First-principles data

Crystal, Case, Theory, Remark, +2/+1 trap level above the valence band edge of 4H-SiC [eV], +1/0 trap level above the valence band edge of 4H-SiC [eV]
"V_C near the interface in SiO2/4H-SiC model 3, with SiO2 on both polar faces", "within the 4H-SiC layer, 1.2 Å from its Si-polar (0001) face adjoining SiO2 at interface 1, site bonded to 4 Si", HISS, one site in one model; a metastable level in HSE06; the defect moves or rebonds away from this site; the same calculation in HSE06 missed its lab check, 1.85, 1.60